Simulation summary

BaTiO$_{3}$ (space group P4mm) (tetragonal perovskite, pulled along [101] with every other stress component zero) was studied in r2SCAN meta-GGA (remark: in r2SCAN the structure is unstable, or nearly so, even before it's strained), where its d(Ti–O) of the most stretched bond at tensile strain ε = 0% equals 1.993 Å, its d(Ti–O) of the most stretched bond at tensile strain ε = 1% equals 2.221 Å, its d(Ti–O) of the most stretched bond at tensile strain ε = 1.38% equals 2.239 Å, its d(Ti–O) of the most stretched bond at tensile strain ε = 1.75% equals 2.255 Å, its d(Ti–O) of the most stretched bond at tensile strain ε = 2.5% equals 2.278 Å and its d(Ti–O) of the most stretched bond at tensile strain ε = 5% equals 2.357 Å.